Calculated properties

cubic ordered Ga0.875Al0.125As (space group F-43m), Cr_{Ga} center, ordered compound, not a random alloy, Wyckoff site 4a, 4 × As at d_avg = 2.46 Å | r²SCAN | Bader charge of the Cr atom in charge state +1 1.03 e | Bader charge of the Cr atom in charge state 0 1.00 e | Bader charge of the Cr atom in charge state -1 0.93 e
cubic ordered Ga0.25Al0.75P (space group P-43m), Cr_{Ga} center, chemically ordered alloy | r²SCAN | Bader charge of the Cr atom in charge state +1 1.14 e | Bader charge of the Cr atom in charge state 0 1.13 e | Bader charge of the Cr atom in charge state -1 1.02 e | Bader charge of the Cr atom in charge state -2 0.83 e